Computed values

When P on Si's site at the double Shockley stacking fault (6,2) on (0001) in SiC (space group P63mc) (4H polytype, Zhdanov numbers counted towards the Si face, charge +1, relative to its cubic site in the bulk on the polar fault's lower-energy side) is calculated with PBEsol on rescaled r2SCAN geometries (VASP) (remark: not checked against measurements; uncertain by about 0.01 eV from the potential step across the fault), the E_site (cubic stacking, 0.9 Å from the fault midplane toward the anion face) is 0.100 eV, the E_seg (cubic stacking, 1.6 Å from the fault midplane toward the cation face) is 0.164 eV and the E_site (cubic stacking, 3.5 Å from the fault midplane toward the anion face) is 0.038 eV.